Simulation summary

dysprosium-doped AlN, hexagonal BN-like polymorph with planarity enforced, 33.3% cation-site doping, zero pressure, one Al32Dy16N48 SQS; PBEsol (remark: not checked against measurements); relative energy with respect to the wurtzite phase 184.2 meV per formula unit
indium-doped GaN, hexagonal BN-like polymorph with planarity enforced, 33.3% cation-site doping, zero pressure, one Ga32In16N48 SQS; HSE06 on r2SCAN+rVV10 geometries (remark: not checked against measurements); relative energy with respect to the wurtzite phase 428.8 meV per formula unit
rock salt AlN with Zn on 4.17% of the cation sites and Si on 4.17% of the cation sites, stress-free, one quasi-random Al44Zn2Si2N48 cell; LDA (remark: the same calculation in r2SCAN+rVV10 missed its lab check); relative energy with respect to the wurtzite phase 254.8 meV per formula unit
rock salt GaN with Lu on 16.7% of the cation sites, stress-free, one quasi-random Ga40Lu8N48 cell; r2SCAN+rVV10 (remark: this method missed its lab check); relative energy with respect to the wurtzite phase 633.8 meV per formula unit